## amorphous HfO$_{2}$ with 6.7 OH/nm², reaction [C8H17O3P]H* + Hf(NMe2)4 → [C8H17O3P]Hf(NMe2)3* + HNMe2 (Hf(NMe2)4 = tetrakis(dimethylamido)hafnium) at a full inhibitor layer of octylphosphonic acid (bound by OctPO3H2 + OH* → PC8H17O3* + H* + H2O; 5.0 per nm²), supercell area of 1.19 nm²
HSE06-D3(BJ)//r²SCAN+rVV10 results
remark: not checked against measurements; from a constrained structure, not a true saddle; one patch of a glass that a learned potential made; the reference layer relaxed to a lower form
ΔE$_{TS}$ (vs. separated reactants): 6.87 eV
activation energy from the adsorbed state: 7.47 eV